Calculated properties

[DFT (r2SCAN)] Co4NbSc3 [I4/mmm]: maximum ρλ over the transport axes = 20.6 ×10⁻¹⁶ Ω m², spin polarization P of the electric current = 41 %
[DFT (r2SCAN)] Sc2Zn7 [Cmcm]: maximum ρλ over the transport axes = 27.2 ×10⁻¹⁶ Ω m²
[DFT (r2SCAN)] Al2InLa9 [P4/mmm]: maximum ρλ over the transport axes = 15.3 ×10⁻¹⁶ Ω m², spin polarization P of the electric current = 1 %
[DFT (r2SCAN)] Hf3N6NbSc2 [C2/m]: maximum ρλ over the transport axes = 26.7 ×10⁻¹⁶ Ω m²